DFT results

SevenNet-0 (machine-learned potential) gives orthorhombic ordered Ga0.5Al0.25In0.25Sb (space group Pmm2) (m/n superlattice, m = 1, n = 1) a θ_D from the mean sound velocity of 179.8 K.
GGA-PBE predicts that hexagonal HfMoN2 (space group P-6m2) has an atomic volume of 10.9 Å3/atom.
HSE06 gives a 2D form of InSe a computed minimum vertical band gap of 2.486 eV.
GGA-PBE gives monoclinic ordered Na0.5Li0.5SbSe2 (space group P2_1/m) (m/n superlattice, m = 2, n = 2) an average electron effective mass of 0.08 mₑ.
GGA-PBE predicts that orthorhombic ordered Sn0.25Si0.75 (space group Pmn2_1) has a heat of formation of 0.11 eV/atom.
r2SCAN+D3(BJ) gives a sheet of Al2SeS an electron affinity (EA) of 3.87 eV.
PET-OMAD-S (machine-learned potential) predicts that InBN2 (space group P3m1) has a heat of formation of 0.05 eV/atom.
GGA-PBEsol gives trigonal LaYCF (space group P3m1) (m/n superlattice, m = 3, n = 3) a theoretical density of 6.206 g/cm3, a mean nearest-neighbour distance of 2.519 Å, a length of lattice vector a of 3.620 Å, a lattice constant c of 18.30 Å, a mean bond length at the La site for 6-fold coordination of 2.675 Å and a mean bond length at the Y site for 6-fold coordination of 2.512 Å.
HSE06 predicts that In3GaAs2P2 (space group Pm) (2 + 2 superlattice) has a computed band gap of 0.85 eV.
revPBE+D3(BJ)-ATM gives a 2D form of Y2Te2Se (two monolayers stacked with a 180° twist, tellurium above yttrium) an interlayer binding energy E_b of the two sheets of 0.509 J/m².
non-SCC DFTB+LJ (tight binding) predicts that a sheet of MoS2 (two layers, turned 180°, S over S) has a computed band gap of 2.09 eV.
MACE-MPA-0 (machine-learned potential) gives HfZrW2N4 (space group P-6m2) (1 + 1 superlattice) an atomic volume of 11.0 Å3/atom.